- AuPt in P6̄m2: WC density of states within about 0.2 eV of the Fermi level 0.505 states/eV per atom, mean Fermi velocity 7.254 10⁵ m/s
- SnCdS₃ in R3m: PBE+D3(BJ) density of states within about 0.2 eV of the Fermi level 0.241 states/eV per atom
- Ni₅Pd₂ in C2/m, (100) surface, film thickness 8.3 Å: DFT-LDA density of states within about 0.2 eV of the Fermi level 1.804 states/eV per atom, spin polarisation near the Fermi level -72.65 %, largest spin moment on one atom 0.739 μB
- Co in Fm3̄m, (001) surface, film thickness 8.8 Å: GGA-PBE density of states within about 0.2 eV of the Fermi level 1.198 states/eV per atom, spin polarisation near the Fermi level -74.59 %, largest spin moment on one atom 1.920 μB
- AlIn₂P₂Sb in P3̄m1: GGA-PBEsol density of states within about 0.2 eV of the Fermi level 0.365 states/eV per atom, shear modulus (Hill average) 29.22 GPa, Young's modulus (Hill average) 77.62 GPa, elastic constant C11 117.7 GPa, elastic constant C12 59.22 GPa, elastic constant C13 53.75 GPa
- NbScB₂ in Pmn2₁, (100) surface, film thickness 7.9 Å: r2SCAN meta-GGA density of states within about 0.2 eV of the Fermi level 0.364 states/eV per atom
- SeS in P4/mmm, (001) surface, film thickness 8.2 Å: PW91 density of states within about 0.2 eV of the Fermi level 0.553 states/eV per atom
- IrNiSi₂ in Pmn2₁, (100) surface, film thickness 5.2 Å: r2SCAN meta-GGA density of states within about 0.2 eV of the Fermi level 0.414 states/eV per atom
- Ni₃Pd₂, (100) film, slab thickness ca. 7 Å, Miller indices {211} in the underlying cubic lattice, Au substitution at the outermost Pd positions: GGA-PBE density of states within about 0.2 eV of the Fermi level 1.627 states/eV per atom, spin polarisation near the Fermi level -80.13 %, largest spin moment on one atom 0.769 μB
- hexagonal PbPt: DFT-LDA density of states within about 0.2 eV of the Fermi level 0.525 states/eV per atom, mean Fermi velocity 7.448 10⁵ m/s
- orthorhombic Cu2GeSe3 in Imm2: GGA-PBEsol density of states within about 0.2 eV of the Fermi level 0.149 states/eV per atom
- Cr in Im-3m, (111) surface, 6.5 Å film: r2SCAN+rVV10 density of states within about 0.2 eV of the Fermi level 1.269 states/eV per atom
- MoWTa in P3m1: GGA-PBEsol density of states within about 0.2 eV of the Fermi level 0.476 states/eV per atom, mean Fermi velocity 7.187 10⁵ m/s
- WTi in Cmmm, (100) surface, film thickness 9.4 Å: GGA-PBE density of states within about 0.2 eV of the Fermi level 1.369 states/eV per atom
- Ti2TaW3 in P3m1, (11-20) surface, 4.5 Å film: r2SCAN meta-GGA density of states within about 0.2 eV of the Fermi level 1.404 states/eV per atom
- MoGeSi in P2₁/m, (010) surface, film thickness 3.4 Å: GGA-PBEsol density of states within about 0.2 eV of the Fermi level 0.561 states/eV per atom
- VW2Si6 in Fmmm, (001) surface, 20.4 Å film: RPBE density of states within about 0.2 eV of the Fermi level 0.462 states/eV per atom
- ordered Ge₀.₅SiSn₀.₅C in I4̄m2, (100) surface, film thickness 5.2 Å: GGA-PBEsol (remark: doubtful) density of states within about 0.2 eV of the Fermi level 0.507 states/eV per atom
- FeS in Pnma, (001) surface, film thickness 8.4 Å: GGA-PBE (remark: doubtful) density of states within about 0.2 eV of the Fermi level 1.025 states/eV per atom
- Ti₂LiO₄ in Imm2: GGA-PBEsol density of states within about 0.2 eV of the Fermi level 0.209 states/eV per atom
- TaVC in P3m1, (11-20) surface, 6.0 Å film: r2SCAN meta-GGA density of states within about 0.2 eV of the Fermi level 0.892 states/eV per atom
- Cu₂Ni₂Co in I4/mmm, (110) surface, film thickness 5.3 Å: GGA-PBEsol density of states within about 0.2 eV of the Fermi level 1.138 states/eV per atom, spin polarisation near the Fermi level -70.15 %, largest spin moment on one atom 1.905 μB
- Ru₂LaAs₂ in I4/mmm, (100) surface, film thickness 8.4 Å: GGA-PBEsol density of states within about 0.2 eV of the Fermi level 0.710 states/eV per atom
- CoPtO₂ delafossite, (112̄0) surface, film thickness 7.0 Å: GGA-PBEsol density of states within about 0.2 eV of the Fermi level 0.552 states/eV per atom